We ran LAK on r2SCAN geometries on an In atom (neighbours O at 2.11, 2.16, 2.18 and 2.28 Å; nearest metal In at 3.16 Å; 3.2 Å from the defect) with the most spin in its sphere at an O vacancy (charge +1; the missing O was bonded to 2 In and 2 Zn; nearest metals In at 2.0 Å, Zn at 2.2 Å, Zn at 2.6 Å, In at 3.2 Å and In at 3.5 Å) in amorphous In-Ga-Zn-O (In:Ga:Zn = 4:2:3) (remark: not checked against measurements; a learned potential made the glass; it may ionize in a larger cell; the isotropic part lacks core polarization; this form is never the stable one in HSE06) and found that its isotropic ¹¹⁵In HFCC is 3958 MHz, its principal ¹¹⁵In hyperfine coupling constant of least magnitude is 3908 MHz, its middle eigenvalue of the In-115 hyperfine matrix (ordered by magnitude) is 3924 MHz and its A_max(¹¹⁵In) (hyperfine principal value of largest magnitude) is 4042 MHz.
When an O atom (bonded to 3 In and 1 Zn; 3.82 Å from the defect) at interstitial H (charge -1; as a hydroxyl; nearest metals In at 2.4 Å, In at 2.6 Å, In at 2.6 Å, Ga at 2.7 Å and In at 3.0 Å) in amorphous In-Ga-Zn-O (In:Ga:Zn = 5:1:3) is calculated with r2SCAN (remark: not checked against measurements; a learned potential made the glass; the structure isn't a minimum in HSE06; it may ionize in a larger cell; metals trap two of the electrons, and in HSE06 such forms are almost never as stable as charge +1; without the cell's charged background, about 0.2 eV higher per unit of positive charge; with the core hole its sign may differ), the initial-state chemical shift of the O 1s binding energy from its mean in the defect-free film is 0.04 eV and the initial-state contribution to the O 1s binding energy shift, referenced to the same atom with no defect present is -0.13 eV.
We ran transition-state theory on optB88-vdW//r2SCAN+rVV10 on the reaction [C4H11O3P]* + Mo(PhEt)2 → [C4H11O3P]Mo(PhEt)* + PhEt (Mo(PhEt)2 = bis(ethylbenzene)molybdenum) at a full inhibitor layer of butylphosphonic acid (bound by BuPO3H2 → PC4H10O3* + ½ H2; 5.4 per nm²) on pristine W(110) (10 Pa gas pressure, 1.48 nm² cell) (remark: not checked against measurements; from a constrained structure, not a true saddle; with estimated vibrations) and found that its Arrhenius activation energy of the reaction from the adsorbed state at 250 °C is 6.64 eV, its log k (base 10, k in s⁻¹) for the surface reaction from the adsorbed state at 250 °C is -52.3 and its lg of the reactive collision probability at the surface at 250 °C is -63.2.
When gaseous CH3CF2CH3⁺ (doublet, cation of: 2,2-difluoropropane) is calculated with ωB97X-D3(BJ), the least positive Hirshfeld partial charge among the CH3 groups is 0.26 e, the maximum Hirshfeld partial charge among the CH3 groups is 0.39 e, the partial charge (Hirshfeld) of the C not bound to any H is 0.26 e, the Hirshfeld charge per F atom is 0.05 e, the lowest Hirshfeld spin population among the CH3 groups is 0.11 and the highest Hirshfeld spin density on any one CH3 group is 0.48.
When the reactant complex of the gas-phase oxidative addition Ir(C2H4)(acac) + NH3 → IrH(C2H4)(acac)(NH2) (singlet; acac: acetylacetonate) is calculated with ωB97M-V//ωB97X-D3(BJ) (remark: not checked against measurements), the H_rel (298 K, separated reactants as zero) is -178.9 kJ/mol.
We ran LAK on r2SCAN geometries on an In atom (bonded to 5 O and 1 H; to 6 O without the defect; 1.85 Å from the defect) at an O vacancy holding two H (charge 0; as two H on metals; the missing O was bonded to 1 In and 3 Zn; nearest metals Zn at 1.9 Å, Zn at 1.9 Å, In at 2.1 Å, Zn at 2.2 Å and In at 3.6 Å) in amorphous In-Ga-Zn-O (In:Ga:Zn = 5:1:6) (remark: such values missed their lab check, which had only other elements; a learned potential made the glass) and found that its C_Q (e²qQ/h) of ¹¹⁵In is 107 MHz.
We ran r2SCAN+rVV10 on a free-standing HfO2 slab (parent phase: polar orthorhombic Pca21, orientation: (001), cation layers: 6) (polar c axis, 26 Å² surface cell with 1 H2O adsorbed per face and 1 H⁺ moved from the P+ face to the P− face) (remark: not checked against measurements) and found that its polar displacement in the middle of the film as a fraction of the bulk value, along the bulk displacement direction is 109 %, its abs. IP polar displacement, cations vs. anions, film center is 0.010 Å and its polar cation shift u⊥ w.r.t. anions (film center, toward the + face) is 0.313 Å.
When CH3C adsorbed on Si-terminated C54-TiSi2(111) is calculated with r2SCAN+rVV10//rev-vdW-DF2 (remark: the same calculation in rev-vdW-DF2 missed its lab check), the formation energy relative to CH4(g) and H2(g) is 2.11 eV.
When an O atom (bonded to 2 In and 1 Ga at 1.88 to 2.12 Å) in amorphous In-Ga-Zn-O (In:Ga:Zn = 2:1:1) (sample 6, generated by quenching, no defect introduced) is calculated with LAK on r2SCAN geometries (remark: such values missed their lab check; a learned potential made the glass), the ¹⁷O quadrupolar coupling constant C_Q is 4.91 MHz.
When an O atom (bonded to 2 In, 1 Ga and 1 Zn; 3.68 Å from the defect) at an O vacancy holding one H (charge +1; as H on metal; the missing O was bonded to 4 In; nearest metals In at 2.0 Å, In at 2.3 Å, In at 2.6 Å, In at 2.6 Å and In at 3.5 Å) in amorphous In-Ga-Zn-O (In:Ga:Zn = 4:1:1) is calculated with HSE06 on r2SCAN geometries (remark: such values missed their lab check; a learned potential made the glass), the ¹⁷O quadrupolar coupling constant C_Q is -1.72 MHz.
When the reaction NbF2* + H* → NbF* + HF* on Si-terminated NbSi2(10-12) is calculated with harmonic transition-state theory on rev-vdW-DF2 (remark: this method missed its lab check on barriers; the saddle is only one stage's, and another may be higher; DFT didn't follow the whole path; the saddle is mainly another motion than the bond's breaking), the log10 kb (s⁻¹ per site, unit coverages) at 300 °C is 9.5.
When intralayer interstitial Si in free-standing monolayer MoSe2 (2H phase) is calculated with r2SCAN+rVV10 (remark: the same atoms are lower as another defect; not checked against measurements), the binding energy of the free neutral atom to the sheet (positive if bound) is 1.60 eV.
We ran r2SCAN on CaHgSn (P63mc) (r2SCAN-optimized geometry) and found that its ⟨vF⟩ is 5.13 ×10⁵ m/s.
We ran r2SCAN+rVV10 on the reaction O-H* + AlHMe2 → O-AlHMe* + CH4 (AlHMe2 = hydridodimethylaluminium) on methylated amorphous SiO2 (a model of SiOCH), with 2.8 Si-CH3 and 1.4 OH per nm² (1.45 nm² cell) (remark: this method missed its lab check on barriers; one patch of a glass that a learned potential made; the slab may have a lower form) and found that its activation barrier relative to the adsorbed state is 0.53 eV and its ΔE‡ relative to the separated reactants is -0.60 eV.
We ran transition-state theory on rev-vdW-DF2//r2SCAN+rVV10 (no better than guessing on published processes) on the initial uptake of tricarbonyl(2,3-dimethylbutadiene)ruthenium with no inhibitor on pristine W(110) against a methylated amorphous SiO2 model of SiOCH bearing 2.8 Si-CH3 and 1.4 OH groups per nm² (P_prec = 10 Pa) (remark: this method missed its lab check on sticking probabilities; first steps on ideal surfaces, not a film's selectivity; one patch of a glass that a learned potential made; the limits are for a further step that takes 1 s or no time; the slab may have a lower form; this approach missed its lab check on selectivity; uptake on SiOCH may be too low; uptake on W(110) may be too high) and found that its log10 uptake-rate ratio, W(110) over SiOCH, at 250 °C (lower bound) is 12.6, its log10 uptake-rate ratio, W(110) over SiOCH, at 350 °C (lower bound) is 11.6, its upper end of the range of log10(rate on W(110) / rate on SiOCH) for uptake at 250 °C is 15.0 and its upper end of the range of log10(rate on W(110) / rate on SiOCH) for uptake at 350 °C is 14.0.
We ran RPBE//rev-vdW-DF2 on *CH2CN → *CH2 + *CN on the Si-terminated (10-12) facet of TaSi2 (remark: the surface itself rearranges) and found that its Ea from the adsorbed reactant is 0.54 eV.
We ran r2SCAN+rVV10 on ZrO2 in the antipolar Pbca phase with Y substituting on 6.25% of cation sites and O-site vacancies on 1.56% (compensating) plus 3.12% (uncompensated) of O sites (cell and ions relaxed to zero stress, single Zr30Y2O61 SQS cell) and found that its mean Bader net atomic charge on yttrium is 2.19 e, its mean Bader net atomic charge on zirconium is 2.61 e and its mean Bader net atomic charge on oxygen is -1.35 e.
When gaseous WF5(OtBu)⁺ (doublet, cation of: (tert-butoxo)pentafluorotungsten) is calculated with ωB97X-D3(BJ) (remark: the ion is at best metastable), the zero-point energy EZP is 3.697 eV.
We ran r2SCAN on an O atom (bonded to 1 In, 1 Ga and 2 Zn; 3.09 Å from the defect) at an O vacancy (charge 0; the missing O was bonded to 1 Ga and 2 Zn; nearest metals Zn at 1.6 Å, Ga at 1.6 Å, Zn at 2.2 Å, Zn at 2.6 Å and Ga at 3.3 Å) in amorphous In-Ga-Zn oxide (In:Ga:Zn = 1:3:6) (remark: not checked against measurements; a learned potential made the glass; with the core hole its sign may differ) and found that its initial-state chemical shift of the O 1s binding energy from its mean in the defect-free film is 0.40 eV and its initial-state contribution to the O 1s binding energy shift, referenced to the same atom with no defect present is -0.16 eV.
When Sn substituting for one Pt atom at a depth of 1.0 Å in Si-terminated PtSi(011) (shortest axis b, longest axis c, tin relaxes out of the lattice site) is calculated with rev-vdW-DF2 (remark: this method missed its lab check on pure metals), the formation energy of substitutional Sn on the Pt site (relative to bulk solid α-Sn and Pt) is 1.03 eV.
We ran r2SCAN on a Ga atom (bonded to 4 O; 2.80 Å from the defect) at an O vacancy (charge +2; the missing O was bonded to 1 In, 1 Ga and 2 Zn; nearest metals Zn at 2.4 Å, In at 2.4 Å, Zn at 2.6 Å, Ga at 2.8 Å and Ga at 3.6 Å) in amorphous In-Ga-Zn-O (In:Ga:Zn = 1:1:2) (remark: not checked against measurements; a learned potential made the glass; includes a lasting rearrangement of the glass; without the cell's charged background, about 0.2 eV higher per unit of positive charge; with the core hole its sign may differ) and found that its initial-state chemical shift of the Ga 1s binding energy from its mean in the defect-free film is 0.54 eV and its initial-state contribution to the Ga 1s binding energy shift, referenced to the same atom with no defect present is 0.97 eV.
When the aqueous equilibrium [Ta(SO4)(OH)3(H2O)2] + HSO4⁻ + H⁺ ⇌ [Ta(SO4)2(OH)(H2O)3] + H2O (ligand, in any protonation state: sulfate) is calculated with DLPNO-CCSD(T)/CBS//B3LYP-D4 plus ωB97M-V/SMD solvation with no outer waters and a literature proton hydration energy (remark: not checked against measurements, and ωB97M-V/SMD's mean absolute error on binding constants is 8.1 log units), the log10 equilibrium constant (25 °C) is -6.7.
When a surface Si atom (bonded to 3 Co and 2 Si, and to Cl and Ta of the adsorbate; level with the adsorbate-free surface's top heavy atom) beside reacted TaCl5 (split into Cl3Ta (on Co and Si), Cl (on Si) and Cl (on Co and Si)) on uncovered (111) face of CoSi2 with a terminal silicon–cobalt–silicon trilayer (adsorbate coverage of 0.91 per nm²) is calculated with r2SCAN ΔSCF on r2SCAN+rVV10 geometries (remark: its lab check passed, but had no case like this; other products may be lower), the binding energy Eb of the silicon 2p3/2 level with respect to the Fermi energy after calibration to one experimental line is 99.65 eV, the Si 2p3/2 relative binding energy (substrate line set to zero) is 0.26 eV, the initial-state contribution to the substrate-referenced silicon 2p3/2 binding-energy shift is 0.22 eV and the final-state (screening) contribution to the Si 2p3/2 binding energy shift from the substrate line is 0.04 eV.
When the As-As pair (As_N–As_N) in α-gallium(III) nitride (ground-state structure at each charge state q) is calculated with DD-r2SCAN (remark: not checked against measurements), the trap level Et − Ev (2+/+) is 1.29 eV, the pressure coefficient of ε(+2/+1) − EV is 6 meV/GPa and the linear pressure coefficient of E_CBM − ε(+2/+1) is 31 meV/GPa.